Computed values

| Crystal | System | Theory | Remark | Result |
|---|---|---|---|---|
| 3C-SiC (F-43m) with In on 1.56% of the C sites (7.6×10²⁰ cm⁻³) | periodic array of neutral dopants, at the undoped r2SCAN lattice, no spin-orbit coupling | r²SCAN | not checked against measurements | calculated mean energy of the lowest minority-spin impurity band in the gap (above the valence band edge) 1.41 eV; calculated bottom of the lowest minority-spin impurity band in the gap (above the valence band edge) 1.27 eV; calculated top of the lowest minority-spin impurity band in the gap (above the valence band edge) 1.70 eV; filling of the lowest minority-spin impurity band in the gap 98 %; share on In of the lowest minority-spin impurity band in the gap 31 %; share on In's neighbors of the lowest minority-spin impurity band in the gap 26 % |
| 4H-SiC (space group P6₃mc) in which Al replaces 2.78% of the C atoms (1.3×10²¹ cm⁻³) | dopants: neutral and periodic, site: quasi-cubic, neighbors: 4 Si, lattice: undoped r2SCAN, site symmetry: 3m, SOC: off | LAK on r²SCAN geometries | not checked against measurements; another form is close in energy, and other methods may prefer it | calculated mean energy of the lowest minority-spin impurity band in the gap (above the valence band edge) 1.11 eV; calculated bottom of the lowest minority-spin impurity band in the gap (above the valence band edge) 0.95 eV; calculated top of the lowest minority-spin impurity band in the gap (above the valence band edge) 1.29 eV; filling of the lowest minority-spin impurity band in the gap 100 %; share on Al of the lowest minority-spin impurity band in the gap 22 %; share on Al's neighbors of the lowest minority-spin impurity band in the gap 34 % |
| 3C-SiC (F-43m) with In on 3.12% of the C sites (1.5×10²¹ cm⁻³) | periodic array of neutral dopants, at the undoped r2SCAN lattice, no spin-orbit coupling | TASK on r²SCAN geometries | not checked against measurements | calculated mean energy of the lowest minority-spin impurity band in the gap (above the valence band edge) 1.70 eV; calculated bottom of the lowest minority-spin impurity band in the gap (above the valence band edge) 1.55 eV; calculated top of the lowest minority-spin impurity band in the gap (above the valence band edge) 2.03 eV; filling of the lowest minority-spin impurity band in the gap 98 %; share on In of the lowest minority-spin impurity band in the gap 31 %; share on In's neighbors of the lowest minority-spin impurity band in the gap 26 % |
| 4H-SiC (space group P6₃mc) in which Al replaces 6.25% of the C atoms (3.0×10²¹ cm⁻³) | charge-neutral periodic doping, hexagonal site bonded to 4 silicon atoms, cell fixed to the undoped r2SCAN lattice, dopant site symmetry 3m, no spin-orbit interaction | HSE06 on r²SCAN geometries | not checked against measurements; another form is close in energy, and other methods may prefer it | calculated mean energy of the lowest minority-spin impurity band in the gap (above the valence band edge) 0.76 eV; calculated bottom of the lowest minority-spin impurity band in the gap (above the valence band edge) 0.11 eV; calculated top of the lowest minority-spin impurity band in the gap (above the valence band edge) 1.17 eV; filling of the lowest minority-spin impurity band in the gap 100 %; share on Al of the lowest minority-spin impurity band in the gap 20 %; share on Al's neighbors of the lowest minority-spin impurity band in the gap 36 % |